{"compound": "SiO2/4H-SiC stack with (0001) and (000-1) interfaces (model 2)", "system": "Si atom (bonded to 3 C at 1.88 to 1.89 Å; 0.0 Å from the defect's centre; 0.8 Å into the 4H-SiC from the interface at the Si face (0001) of 4H-SiC) at a Si dangling bond (backed by three C) (charge 0; spin moment 1 μB; 0.8 Å into the 4H-SiC from the interface at the Si face (0001) of 4H-SiC) in a stack", "method": "HSE06 ΔSCF", "remark": "atoms' shifts narrowly missed their lab check; one small model of the interface; the mean of any spin-split line; the frozen core made Si's shifts 12% too large in test molecules", "Si 2p binding energy shift with respect to the same atom without the defect [eV]": 0.04}
{"compound": "nitrided SiO2 on (001) silicon", "system": "Si atom (bonded to 1 F at 1.60 Å and 3 Si at 2.34 to 2.40 Å; bonded to the added F; 1.4 Å into the Si from the interface) at a Si dangling bond (backed by three Si) with added F (charge 0; 0.6 Å into the Si from the interface) in a stack", "method": "HSE06 ΔSCF", "remark": "atoms' shifts narrowly missed their lab check; one small model of the interface; the frozen core made Si's shifts 12% too large in test molecules", "silicon 2p core-electron binding energy relative to its average inside the Si with the defect absent [eV]": 1.12}
{"compound": "Si", "system": "substitutional N atom complexed with the N interstitial, charge 0, atom: Si with 2 N at 1.77 Å and 2 Si at 2.50 Å, part of the defect", "method": "PBEsol ΔSCF on r²SCAN geometries", "remark": "such values missed their lab check; one k-point can split like atoms by about 0.3 eV; the frozen core may make Si's shifts 10 to 20% too large", "Si 2p BE shift vs. pristine crystal [eV]": 1.22}
{"compound": "sinoite (Si2N2O)", "system": "F replacing O complexed with an O-on-N antisite defect, charge -2, atom: Si with 1 O at 1.76 Å, 1 F at 1.81 Å, 2 N at 1.94 to 1.97 Å and 2 Si at 2.38 to 2.40 Å, 1.2 Å from the defect", "method": "r²SCAN ΔSCF", "remark": "such values missed their lab check; the frozen core may make Si's shifts 10 to 20% too large", "Si 2p BE shift vs. pristine crystal [eV]": -2.41, "Si 2p initial-state CLS vs. defect-free bulk [eV]": -1.78, "ΔEB(Si 2p) due to final-state effects (vs. the pristine host) [eV]": -0.63}